Within DD-RSH-CAM, a C substitutional on O (C_O) in cubic dysprosia is found to have a nearest-neighbor C-Dy distance (charge state 0) of 2.33 Å, a displacement of C from the lattice site in charge state 0 of 0.17 Å, a nearest-neighbor C-Dy distance (charge state -2) of 2.22 Å and a displacement of C from the lattice site in charge state -2 of 0.12 Å.